Crystal & Space group & System & Functional & Result \\
\hline
beta-gallia & C2/m & nearest-neighbor $\mathrm{Be_{Ga}}$–$\mathrm{H_{i}}$ pair, charge +1, spin 1/2, on the Ga site with 4 O at a mean 1.84 Å, about C1 symmetry, nucleus: Ga with 4 O at 1.83 to 1.87 Å, 3.23 Å from the atom with the most spin & PBEsol on HSE06 geometries & quadrupole coupling eQVzz/h of ⁶⁹Ga 20.6 MHz; net spin on the atom (in its Voronoi cell) -0.002 electrons \\
wurtzite gallium(III) nitride & - & nearest-neighbor $\mathrm{Mn_{Ga}}$–$\mathrm{Zn_{Ga}}$ pair, charge +1, spin 1, about Cs symmetry, nucleus: Ga with 4 N at 1.93 to 2.02 Å, 3.2 Å from the atom with the most spin, mean of 2 alike & DFT-HSE06 & quadrupole coupling eQVzz/h of ⁶⁹Ga 24.2 MHz; field-gradient asymmetry η 0.14; net spin on the atom (in its Voronoi cell) 0.008 electrons; net s spin on the atom (in its PAW sphere) 0.003 electrons; net p spin on the atom (in its PAW sphere) 0.006 electrons \\